compound & symmetry & system & functional & result \\
\hline
In2SbAs & I-42d & - & PET-OMAD-S (machine-learned potential) & mean lattice thermal conductivity at 300 K 9.613 W/(m K); lattice thermal conductivity across the c axis at 300 K 9.743 W/(m K); lattice thermal conductivity along the c axis at 300 K 9.353 W/(m K); mean lattice thermal conductivity at 300 K with a single isotope of each element 9.631 W/(m K) \\
MgS & F-43m & - & PET-OMat-S (machine-learned potential) & mean lattice thermal conductivity at 300 K 35.91 W/(m K); mean lattice thermal conductivity at 300 K with a single isotope of each element 37.73 W/(m K) \\
Mg2SrP2 & P-3m1 & under uniaxial strain of +0.8% in the [0001] direction & PET-MAD-S 1.6+D3(BJ) (machine-learned potential) & mean lattice thermal conductivity at 300 K 7.325 W/(m K); lattice thermal conductivity across the c axis at 300 K 7.836 W/(m K); lattice thermal conductivity along the c axis at 300 K 6.304 W/(m K); mean lattice thermal conductivity at 300 K with a single isotope of each element 7.432 W/(m K) \\
MgS2 & Pa-3 & -2% biaxial strain parallel to (001) & PET-OMAD-S (machine-learned potential) & mean lattice thermal conductivity at 300 K 9.625 W/(m K); mean lattice thermal conductivity at 300 K with a single isotope of each element 9.794 W/(m K) \\
calcite-type GaBO3 & R-3c & under uniaxial strain of +0.8% in the [0001] direction & PET-MAD-S 1.6 (machine-learned potential) & mean lattice thermal conductivity at 300 K 14.91 W/(m K); lattice thermal conductivity across the c axis at 300 K 14.42 W/(m K); lattice thermal conductivity along the c axis at 300 K 15.89 W/(m K); mean lattice thermal conductivity at 300 K with a single isotope of each element 15.19 W/(m K) \\
LiRbTe & P4/nmm & - & r2SCAN & mean lattice thermal conductivity at 300 K 2.041 W/(m K); lattice thermal conductivity across the c axis at 300 K 2.463 W/(m K); lattice thermal conductivity along the c axis at 300 K 1.199 W/(m K); mean lattice thermal conductivity at 300 K with a single isotope of each element 2.105 W/(m K) \\
Li2O & P4_2/mnm & +1% biaxial strain parallel to (001) & PET-OMAD-S (machine-learned potential) & mean lattice thermal conductivity at 300 K 17.00 W/(m K); lattice thermal conductivity across the c axis at 300 K 13.14 W/(m K); lattice thermal conductivity along the c axis at 300 K 24.72 W/(m K); mean lattice thermal conductivity at 300 K with a single isotope of each element 17.46 W/(m K) \\
SrMg2N2 & P-3m1 & - & PET-OMat-S+D3(BJ) (machine-learned potential) & mean lattice thermal conductivity at 300 K 11.71 W/(m K); lattice thermal conductivity across the c axis at 300 K 13.45 W/(m K); lattice thermal conductivity along the c axis at 300 K 8.225 W/(m K); mean lattice thermal conductivity at 300 K with a single isotope of each element 11.93 W/(m K) \\